cobalt silicide (CoSi$_2$) (Fm$\bar{3}$m), V_Si–H complex, H next to 1 Si and 2 Co
functional: PBEsol on rescaled r²SCAN geometries
remark: not checked against measurements
binding energy of interstitial H to the vacancy (positive if they attract, without zero-point energy): 0.81 eV
binding energy of interstitial H to the vacancy (positive if they attract, with zero-point energy from r2SCAN): 0.86 eV